According to r2SCAN+SOC, the (110) surface of AgAl3 (space group P4/nmm) (4.1 Å film) (remark: doubtful: it includes the strain energy of another functional's geometry) has a surface energy σ of 1.08 J m-2.
According to PBEsol, BaSr3In4P4 (space group I4mm) has a volume per atom of 28.7 Å3/atom.
At the PBEsol level, a Bi substitutional on Al in β1-Cu<sub>3</sub>Al (space group Fm-3m) (1 of 8 replaced) shows a density of electronic states g(E) within roughly 0.4 eV on either side of the Fermi level of 0.278 states/eV per atom.
At the PBEsol level, Ba6Ni5O15 (space group R32) shows a maximum spin magnetic moment on a single atom of 1.482 Bohr magnetons.
At the PBEsol level, Cr2Ru4BeSn (space group P4/mmm) shows a volume per atom of 13.1 Å3/atom.
At the r2SCAN level, a neutral P vacancy defect in HfRh<sub>6</sub>SiP<sub>3</sub> (space group P-6) (periodic cell with 33 atoms) shows an average outward breathing displacement of the defect's nearest neighbours of 0.073 Å and a maximum atomic displacement in the host lattice of 0.469 Å.
At the PBEsol level, the Ti-Tl compound Ti<sub>5</sub>Tl<sub>3</sub> (space group Cmmm) shows a volume per atom of 18.4 Å3/atom.
According to r2SCAN+D4, the (110) surface plane of gold aluminum sulfide (AuAlS<sub>2</sub>) (space group P2/c) (film 9.4 angstroms in thickness) has an EA of 4.79 eV.